Computed values

When a neutral missing silver atom in Ag4BaPd2 (No. 139) (28 atoms per supercell, pure elements as reference) is calculated with r²SCAN+SOC (remark: doubtful: it includes the strain energy of another functional's geometry), the formation energy E_f is 0.3 eV.